Computed values

formula	space group	case	method	remark	result
NiAl	Pm-3m	free-standing 0.74 nm thick (111) film, 9 atomic layers, both faces Al-terminated, with 7.1 Cl atoms/nm² adsorbed in an ordered layer on the top face	PBEsol on rescaled r²SCAN geometries	not checked against measurements	[E(slab + n Cl) − E(slab) − (n/2) E(Cl2)]/n without ZPE -2.32 eV
gas-phase dissociative ionization e⁻ + SnH2Et2 → SnHEt2 + H⁺ + 2 e⁻	-	-	r²SCAN-D4//ωB97X-D3(BJ)	not checked against measurements	reaction threshold energy from thermochemistry at 0 K 16.69 eV
TaAs	#109	free-standing (100) slab, 1.72 nm thick,, 10-atomic-layer-thick film	PBEsol on rescaled r²SCAN geometries	-	Fermi-level DOS per atom 0.279 states/(eV atom)
p(2×2) asymmetric-dimer model of clean Ge(100)	-	recoil ejection of Ge from the surface, kick along the outward normal to the Ge atom, which has 4 Ge-Ge bonds to the surface and lies 1.62 Å below the highest atom, 1.28 nm² cell at 0 K, one trajectory after a recoil of 9.06 eV	r²SCAN molecular dynamics	-	local magnetic moment in the atomic spheres of the Ge at 10.46 fs 0.00 μB; local magnetic moment in the atomic spheres of the Ge at 22.62 fs 0.00 μB; local magnetic moment in the atomic spheres of the Ge at 36.17 fs 0.00 μB; local magnetic moment in the atomic spheres of the Ge at 50.72 fs 0.00 μB; local magnetic moment in the atomic spheres of the Ge at 66.25 fs 0.14 μB; local magnetic moment in the atomic spheres of the Ge at 83.35 fs 0.20 μB